Calculated properties

Crystal, Space group, Case, Method, Remark, Result
BP (boron monophosphide), -, "2D sheet, bilayer, one layer rotated by 180°, B directly above B", r2SCAN+rVV10, -, E_vac − E_CBM 4.69 eV
NbWMo, Fmm2, -, r2SCAN+rVV10, doubtful: it includes the strain energy of another functional's geometry, ΔEf -0.03 eV atom⁻¹
ordered Ta0.5Nb0.5As0.5P0.5, "Cm, #8", "SL with (m, n) = (1, 1)", WC, -, calculated E_gap 0.00 eV
ordered Hg0.5Zn0.5Te0.25S0.25Se0.5, "R3m, #160", "SL with (m, n) = (1, 1)", Stillinger-Weber (force field), -, modulus of rigidity (Hill average) 24.30 GPa; Hill-averaged Young's modulus 65.07 GPa; c11 103.3 GPa; c12 51.61 GPa; c13 48.06 GPa; c33 103.5 GPa
Bi2S3 (bismuth sulphide), -, "2D sheet, two stacked monolayers, same orientation, sulfur above deeper-lying sulfur", PBE+D3, -, calculated E_gap 0.71 eV
calcite-type scandium orthoborate, -, -, DFT (LDA), doubtful: it includes the strain energy of another functional's geometry, ΔEf -3.34 eV atom⁻¹
BiSbSeTe2, -, "sheet, two layers, parallel, Te over Se", DFT (LDA), doubtful, VBM depth below vacuum 5.23 eV
ZrHfCN, "Pm, #6", "SL with (m, n) = (2, 2)", DFT-PBE, -, cell volume per atom 12.4 Å³ per atom